First-principles data

compound; functional; remark; density of the dielectric [g/cc]; optical dielectric constant of the insulator
a-Tb0.6In0.4O1.5/single-layer WSe2; DFT-r2SCAN; "a learned potential made the glass; this method failed its lab check"; 7.404; 3.970
amorphous Ga0.7La0.3O1.5 on 4H-SiC; DFT-r2SCAN; a learned potential made the glass; 5.318; 3.570
a-In0.6Ti0.4O1.7/GaN; DFT-r2SCAN; a learned potential made the glass; 5.339; 4.363
a-Y0.9Mg0.1O1.45/4H-SiC; DFT-r2SCAN; a learned potential made the glass; 4.702; 3.643
a-Lu0.8Si0.2O1.6/4H-SiC; DFT-r2SCAN; a learned potential made the glass; 7.930; 3.351
a-Dy2Si2O7/GaN; DFT-r2SCAN; a learned potential made the glass; 5.435; 2.987
a-Zr0.9Ta0.1O2.05/4H-SiC; DFT-r2SCAN; a learned potential made the glass; 5.495; 4.392
a-Si0.8B0.2O1.9/InGaAs2; DFT-r2SCAN; "a learned potential made the glass; this method failed its lab check"; 2.177; 2.142
a-Al0.5Hf0.5O1.5N0.17/GaP; DFT-r2SCAN; "a learned potential made the glass; this method failed its lab check"; 6.534; 3.666
a-Ti0.6Ca0.4O1.6/4H-SiC; DFT-r2SCAN; a learned potential made the glass; 3.216; 3.808
a-Dy0.8Hf0.2O1.6/single-layer WSe2; DFT-r2SCAN; "a learned potential made the glass; this method failed its lab check"; 8.537; 3.921
a-SmYO3/4H-SiC; DFT-r2SCAN; a learned potential made the glass; 5.979; 3.863
a-Ta0.8Mg0.2O2.2/Si; DFT-r2SCAN; "a learned potential made the glass; this method failed its lab check"; 6.544; 3.766
a-SiO2/single-layer MoSe2; DFT-r2SCAN; "a learned potential made the glass; this method failed its lab check"; 2.308; 2.179
a-Al0.6Hf0.4O1.46N0.16/4H-SiC; DFT-r2SCAN; a learned potential made the glass; 5.825; 3.468
a-GaO0.91N0.39/GaN; DFT-r2SCAN; a learned potential made the glass; 5.217; 4.152
a-Hf0.8Be0.2O1.1N0.47/Si; DFT-r2SCAN; "a learned potential made the glass; this method failed its lab check"; 8.979; 4.925
amorphous HfTiO4 on Si; DFT-r2SCAN; "a learned potential made the glass; this method failed its lab check"; 6.182; 4.397
a-Ta0.8Si0.2O2.4/GaN; DFT-r2SCAN; a learned potential made the glass; 5.879; 3.492
a-HfO1.22N0.52/SiGe; DFT-r2SCAN; "a learned potential made the glass; this method failed its lab check"; 9.632; 5.165
a-Ta0.7La0.3O2.2/Si; DFT-r2SCAN; "a learned potential made the glass; this method failed its lab check"; 7.265; 4.108
a-Al0.6Zr0.4O1.7/single-layer MoSe2; DFT-r2SCAN; "a learned potential made the glass; this method failed its lab check"; 4.009; 3.429
amorphous Sn0.8Dy0.2O1.9 on GaN; DFT-r2SCAN; a learned potential made the glass; 6.644; 4.020
a-LuTbO3/GaN; DFT-r2SCAN; a learned potential made the glass; 8.534; 3.745
amorphous Si0.6Al0.4O0.72N0.72 on GaN; DFT-r2SCAN; a learned potential made the glass; 2.559; 2.982
a-Mg0.6Al0.4O0.73N0.31/GaN; DFT-r2SCAN; a learned potential made the glass; 2.856; 3.267
amorphous Hf0.8Ti0.2O1.45N0.36 on Ge; DFT-r2SCAN; "a learned potential made the glass; this method failed its lab check"; 8.243; 4.858
a-Al2Sn2O7/GaN; DFT-r2SCAN; a learned potential made the glass; 4.814; 3.376
a-Si0.6Sc0.4O1.8/Si3Ge; DFT-r2SCAN; "a learned potential made the glass; this method failed its lab check"; 2.682; 2.716
a-Zn0.8Ta0.2O1.3/InSb; DFT-r2SCAN; "a learned potential made the glass; this method failed its lab check"; 6.205; 3.961
a-Ga0.7Si0.3O1.65/4H-SiC; DFT-r2SCAN; a learned potential made the glass; 3.774; 2.767
amorphous Ta0.6Al0.4O2.1 on Si; DFT-r2SCAN; "a learned potential made the glass; this method failed its lab check"; 5.587; 3.299